DFT results

monoclinic Sr₃Al₂O₆ (space group C2/c), temperature: 300 by derived from AMSET without the carriers' screening of phonons (r2SCAN's bands fitted to HSE06's, with spin-orbit coupling), and from the phonons' Boltzmann equation (r2SCAN) → peak figure of merit with electrons at 900 K for the lattice scaled from 300 K 0.1437
scheelite ZrGeO₄ by derived from AMSET without the carriers' screening of phonons (r2SCAN's bands fitted to HSE06's, with spin-orbit coupling), and from the phonons' Boltzmann equation (r2SCAN) → peak figure of merit with electrons at 900 K for the lattice scaled from 300 K 0.124
orthorhombic Sr₂Sn (space group Pnma) by derived from AMSET without the carriers' screening of phonons (r2SCAN's bands fitted to HSE06's, with spin-orbit coupling), and from the phonons' Boltzmann equation (r2SCAN) → peak figure of merit with electrons at 900 K for the lattice scaled from 300 K 1.441
chalcopyrite MgSiP₂ (space group I4̄2d) by derived from AMSET without the carriers' screening of phonons (r2SCAN's bands fitted to HSE06's, with spin-orbit coupling), and from the phonons' Boltzmann equation (r2SCAN) → peak figure of merit with electrons at 900 K for the lattice scaled from 300 K 0.165
orthorhombic Cd₂ZnSe₃ (space group Imm2) by derived from AMSET without the carriers' screening of phonons (r2SCAN's bands fitted to HSE06's, with spin-orbit coupling), and from the phonons' Boltzmann equation (r2SCAN+rVV10) → peak figure of merit with electrons at 900 K for the lattice scaled from 300 K 0.286
triclinic W₃TeO₁₂ (space group P1) by derived from AMSET without the carriers' screening of phonons (r2SCAN's bands fitted to HSE06's, with spin-orbit coupling), and from the phonons' Boltzmann equation (r2SCAN+U) → peak figure of merit with electrons at 900 K for the lattice scaled from 300 K 0.070
rock-salt MgSe (space group Fm-3m) by derived from AMSET without the carriers' screening of phonons (r2SCAN's bands fitted to HSE06's, with spin-orbit coupling), and from the phonons' Boltzmann equation (r2SCAN) → peak figure of merit with electrons at 900 K for the lattice scaled from 300 K 0.261
triclinic Sc₄Al₄O₁₁ (space group P1) by derived from AMSET without the carriers' screening of phonons (r2SCAN's bands fitted to HSE06's, with spin-orbit coupling), and from the phonons' Boltzmann equation (r2SCAN) → peak figure of merit with electrons at 900 K for the lattice scaled from 300 K 0.039
tetragonal ordered ZnSe₀.₂S₀.₈ (space group I4̄m2) by derived from AMSET without the carriers' screening of phonons (r2SCAN's bands fitted to HSE06's, with spin-orbit coupling), and from the phonons' Boltzmann equation (r2SCAN) → peak figure of merit with electrons at 900 K for the lattice scaled from 300 K 0.080
trigonal Ca₂Bi₂Se₅ (space group P3̄m1) by derived from AMSET without the carriers' screening of phonons (r2SCAN's bands fitted to HSE06's, with spin-orbit coupling), and from the phonons' Boltzmann equation (r2SCAN+rVV10) → peak figure of merit with electrons at 900 K for the lattice scaled from 300 K 0.398
orthorhombic MgZn₂Se₃ (space group Cmc2₁), temperature: 900, bands: hse06, carriers: electrons, doping: 19 by derived from AMSET without the carriers' screening of phonons (r2SCAN's bands fitted to HSE06's, with spin-orbit coupling), and from the phonons' Boltzmann equation (r2SCAN) → peak figure of merit with electrons at 900 K for the lattice scaled from 300 K 0.117
orthorhombic Ba₂WO₅ (space group Pnma) by derived from AMSET without the carriers' screening of phonons (r2SCAN's bands fitted to HSE06's, with spin-orbit coupling), and from the phonons' Boltzmann equation (r2SCAN) → peak figure of merit with electrons at 900 K for the lattice scaled from 300 K 0.199
tetragonal HgBeS₂ (space group I4̄2d) by derived from AMSET without the carriers' screening of phonons (r2SCAN's bands fitted to HSE06's, with spin-orbit coupling), and from the phonons' Boltzmann equation (r2SCAN) → peak figure of merit with electrons at 900 K for the lattice scaled from 300 K 0.343
Cu2InAlS4 (space group I-4) by derived from AMSET without the carriers' screening of phonons (r2SCAN's bands fitted to HSE06's, with spin-orbit coupling), and from the phonons' Boltzmann equation (r2SCAN) → peak figure of merit with electrons at 900 K for the lattice scaled from 300 K 0.275
orthorhombic Sr₂CeO₄ (space group Pbam) by derived from AMSET without the carriers' screening of phonons (r2SCAN's bands fitted to HSE06's, with spin-orbit coupling), and from the phonons' Boltzmann equation (r2SCAN) → peak figure of merit with electrons at 900 K for the lattice scaled from 300 K 0.0167
rhombohedral Sc₃GaO₆ (space group R3̄) by derived from AMSET without the carriers' screening of phonons (r2SCAN's bands fitted to HSE06's, with spin-orbit coupling), and from the phonons' Boltzmann equation (r2SCAN) → peak figure of merit with electrons at 900 K for the lattice scaled from 300 K 0.055